Calculated properties

DFT-HSE06 predicts that a Lu dopant on an Y site in tetragonal YFeC in P42/mmc, #131 (1 in 8) has a mean density of states in a window of roughly ±0.4 eV centred on EF of 0.283 states/eV per atom, a spin polarization ratio near the Fermi energy of 16.16 %, a net magnetic moment of the simulation cell (spin only) of 22.06 μB and a maximum atom-resolved spin moment of 2.696 μB. DFT-HSE06 gives a Mn dopant on a vanadium site in tetragonal Ta5VSn2 in P-4m2, #115 (1 in 4) a mean density of states in a window of roughly ±0.4 eV centred on EF of 0.593 states/eV per atom, a spin polarization ratio near the Fermi energy of -27.50 %, a net magnetic moment of the simulation cell (spin only) of 6.998 μB and a maximum atom-resolved spin moment of 4.028 μB. DFT (LDA) gives a sheet of Pd2GeO6 an E_vac − E_CBM of 6.46 eV. TM predicts that tetragonal Sr8Ag in I4/mmm, #139 has a mean density of states in a window of roughly ±0.2 eV centred on EF of 1.147 states/eV per atom.